Calculated properties

Task: estimate the r2SCAN+rVV10 result for CdPo [#216].
Answer: free path beyond which half of the heat is carried at 300 K by the Boltzmann equation in r2SCAN 100.0 nm and share of the heat-carrying phonons' scattering that is by four-phonon collisions at 300 K by the Boltzmann equation in r2SCAN 66.0 %

Q: What does Boltzmann equation in r2SCAN give for CuInSnS4 thiospinel [#74]?
A: The share of the lattice thermal conductivity that is tunnelling between modes at 300 K by the Boltzmann equation in r2SCAN is 5.62 %, the ratio of the best direction's lattice thermal conductivity to the worst's at 300 K by the Boltzmann equation in r2SCAN is 1.31, the lattice thermal conductivity in its worst direction at 300 K by the Boltzmann equation in r2SCAN is 3.25 W/(m K), the mean width of the phonons, as a share of their frequency, at 300 K by the Boltzmann equation in r2SCAN is 2.68 % and the mean lattice thermal conductivity in r2SCAN at 300 K is 3.84 W/(m K).

Q: What does r2SCAN give for LuP3O9 [#9]?
A: The shear modulus is 32 GPa and the Young's modulus is 75 GPa.

Q: What does r2SCAN+rVV10 give for Au2SiF8 [P-1]?
A: The lattice thermal conductivity along a at 300 K by the Boltzmann equation in r2SCAN is 3.61 W/(m K), the lattice thermal conductivity along b at 300 K by the Boltzmann equation in r2SCAN is 1.94 W/(m K), the lattice thermal conductivity along c at 300 K by the Boltzmann equation in r2SCAN is 2.58 W/(m K), the free path beyond which half of the heat is carried at 300 K by the Boltzmann equation in r2SCAN is 12.2 nm, the mean lattice thermal conductivity with one isotope of each element at 300 K by the Boltzmann equation in r2SCAN is 2.84 W/(m K) and the share of the heat-carrying phonons' scattering that is by four-phonon collisions at 300 K by the Boltzmann equation in r2SCAN is 21.2 %.

Task: estimate the r2SCAN result for Ru2Ge [#62].
Answer: volume 13.8 Å³/atom

Q: What does Boltzmann equation in r2SCAN+U give for BaCr2O4 [#59]?
A: The share of the lattice thermal conductivity that is tunnelling between modes at 300 K by the Boltzmann equation in r2SCAN+U is 2.59 % and the mean width of the phonons, as a share of their frequency, at 300 K by the Boltzmann equation in r2SCAN+U is 0.78 %.

Q: What does full matrix elements in PBEsol, on HSE06's bands give for AgMg2AlTe4 [I-42m] (carriers: electrons)?
A: The electron mobility from full matrix elements is 660 cm²/(V s).

Q: What does r2SCAN, from the elastic constants give for MgS [#216]?
A: The longitudinal sound speed of a polycrystal is 6.57 km/s, the shear sound speed of a polycrystal is 3.20 km/s and the Debye temperature from the elastic constants is 373 K.

Task: estimate the r2SCAN, with independent particles result for Sc2CuSi3 [#69].
Answer: film's extinction coefficient k at 193 nm 2.60 and film's refractive index n at 193 nm 1.57

Task: estimate the r2SCAN result for pyrite CuS2(201) surface.
Answer: work function 5.36 eV

Q: What does Boltzmann equation in r2SCAN give for FeB2 [#62]?
A: The share of the lattice thermal conductivity that is tunnelling between modes at 300 K by the Boltzmann equation in r2SCAN is 0.40 %, the ratio of the lattice thermal conductivity in r2SCAN at 300 K in the best direction to that in the worst is 1.13, the lattice thermal conductivity in r2SCAN at 300 K in the worst direction is 50.58 W/(m K), the mean width of the phonons, as a share of their frequency, in r2SCAN at 300 K is 0.4 % and the mean lattice thermal conductivity at 300 K by the Boltzmann equation in r2SCAN is 53.07 W/(m K).

Q: What does HSE06 give for CdGeN2 [#33]?
A: The computed least direct gap is 2.31 eV.

Q: What does r2SCAN+rVV10 give for Nd4AsTe3 [#65]?
A: The ratio of the second-greatest to the greatest of the three principal plasma energies is 0.94, the share of sunlight that a flat surface absorbs is 56 %, the plasmonic quality −ε1/ε2 at 800 nm is 0.68, the reflectance at 800 nm is 52 % and the contrast of the reflectance between polarisations at 800 nm is 21 points.

Task: estimate the r2SCAN+rVV10 result for Ni3GeS [Pnma] (remark: the magnetic order is undecided).
Answer: net moment 0.07 μB/atom

Task: estimate the r2SCAN result for D0a TiCu3(012) surface.
Answer: work function 4.68 eV

Task: estimate the r2SCAN result for CoNiPt2 [#123].
Answer: largest atomic moment 2.19 μB, magnetisation 0.82 T, size of the spin polarisation at Fermi level 68 % and lead of parallel spins over the best other order 34 meV per magnetic atom

Q: What does r2SCAN give for Ni2TiO4 [#65]?
A: The volume is 10.3 Å³/atom.

Task: estimate the r2SCAN result for Mn2Ru4GaGe [#166].
Answer: net moment 0.00 μB/atom

Task: estimate the r2SCAN+U result for clinopyroxene CaCoGe2O6.
Answer: bulk modulus 109 GPa

Q: What does r2SCAN give for Li2SrAg2 [I4/mmm]?
A: The energy of formation is -0.18 eV/atom.

Q: What does HSE06 give for In7GaO12 [#15]?
A: The computed band gap is 2.66 eV.

Q: What does r2SCAN+rVV10 give for Y2TeS2(0001) surface [#164]?
A: The ionization energy is 6.20 eV.

Task: estimate the HSE06 result for NaInSi2O6 clinopyroxene.
Answer: energy of formation -2.49 eV/atom

Task: estimate the r2SCAN result for ScPtAl(112) surface [#62].
Answer: surface energy 1.66 J/m2